Ti7CuAl4 (Pm, monoclinic) by DFT (r2SCAN) => modulus of rigidity 41 GPa, E-modulus 110 GPa
K2BiS2 (P-1) by r2SCAN+rVV10 => modulus of rigidity 9 GPa, E-modulus 22 GPa
BeV2O4 (P21/c, monoclinic) by r2SCAN+U => modulus of rigidity 108 GPa, E-modulus 277 GPa
RaScO3 (Pm-3m) by DFT (r2SCAN) => modulus of rigidity 53 GPa, E-modulus 140 GPa
MgFe6Sn6 (Immm, orthorhombic) by DFT (r2SCAN) => modulus of rigidity 60 GPa, E-modulus 149 GPa
K3Co2TaN4 (P-1, triclinic) by DFT (PBEsol) => modulus of rigidity 16 GPa, E-modulus 43 GPa
Ca15Ge9O32 (P1, triclinic) by DFT (r2SCAN) => modulus of rigidity 43 GPa, E-modulus 110 GPa
Ba4Zn3Al4Si16 (P-43n) by DFT (r2SCAN) => modulus of rigidity 28 GPa, E-modulus 73 GPa
Sc2Pd6B (R-3m, rhombohedral) by DFT (r2SCAN) => modulus of rigidity 32 GPa, E-modulus 89 GPa
LiHg10Zn6RuO18 (P1, triclinic) by DFT (r2SCAN) => modulus of rigidity 18 GPa, E-modulus 51 GPa
LaNb3O9 (Pna21) by DFT (r2SCAN) => modulus of rigidity 83 GPa, E-modulus 215 GPa
LiCo6Ge6 (P6/mmm, hexagonal) by DFT (r2SCAN) => modulus of rigidity 105 GPa, E-modulus 261 GPa
RbBr (Cmcm) by r2SCAN+rVV10 => modulus of rigidity 7 GPa, E-modulus 18 GPa; vs observed: RbBr (Fm-3m): shear modulus 6.5 GPa (298 K, Hill average of single-crystal elastic constants, ultrasonic); RbBr (NaCl structure, Fm-3m): Young's modulus 16.71 GPa (polycrystal, 298 K, Voigt-Reuss-Hill average of single-crystal constants, from single-crystal elastic constants)
TiV19O20 (P-1, triclinic) by r2SCAN+U => modulus of rigidity 94 GPa, E-modulus 241 GPa
Sr2CuGa2P3 (P-6m2, hexagonal) by DFT (r2SCAN) => modulus of rigidity 51 GPa, E-modulus 122 GPa
Co3PtCu2 (P-3m1, trigonal) by DFT (r2SCAN) => modulus of rigidity 71 GPa, E-modulus 191 GPa
SnGe9 (I-4, tetragonal) by r2SCAN+rVV10 => modulus of rigidity 51 GPa, E-modulus 122 GPa
Zr3Ru4Bi (P4/mmm) by r2SCAN+rVV10 => modulus of rigidity 63 GPa, E-modulus 171 GPa
GdSb17As6TeS35 (P1, triclinic) by r2SCAN+rVV10 => modulus of rigidity 15 GPa, E-modulus 36 GPa
Ta3GaN (Cmcm, orthorhombic) by DFT (r2SCAN) => modulus of rigidity 108 GPa, E-modulus 283 GPa
In2HfSe3 (C2/m, monoclinic) by r2SCAN+rVV10 => modulus of rigidity 20 GPa, E-modulus 51 GPa
LaNiSi (I41md) by DFT (r2SCAN) => modulus of rigidity 34 GPa, E-modulus 91 GPa
Re2Si3 (I4/mmm, tetragonal) by DFT (r2SCAN) => modulus of rigidity 75 GPa, E-modulus 205 GPa
Ba3In2Sn2Br2 (P63/mmc, hexagonal) by DFT (PBEsol) => modulus of rigidity 17 GPa, E-modulus 43 GPa
Ta2NbO4(PO4)2F (P21/c) by r2SCAN+rVV10 => modulus of rigidity 61 GPa, E-modulus 142 GPa
LaNb2O6 (C2/m, monoclinic) by DFT (r2SCAN) => modulus of rigidity 61 GPa, E-modulus 159 GPa
Sb2O3 (Pccn) by DFT (r2SCAN) => modulus of rigidity 25 GPa, E-modulus 55 GPa
Ba3O(TeO3)2 (P-1) by DFT (r2SCAN) => modulus of rigidity 16 GPa, E-modulus 42 GPa
Tl2Sc3Ta8C4S14 (P-3, trigonal) by DFT (r2SCAN) => modulus of rigidity 18 GPa, E-modulus 45 GPa
MoB2O4 (I-42d, tetragonal) by r2SCAN+U => modulus of rigidity 97 GPa, E-modulus 248 GPa
GeSi (P21, monoclinic) by DFT (r2SCAN) => modulus of rigidity 63 GPa, E-modulus 151 GPa
Er3Cu3AlSi2 (Cmc21, orthorhombic) by DFT (r2SCAN) => modulus of rigidity 63 GPa, E-modulus 155 GPa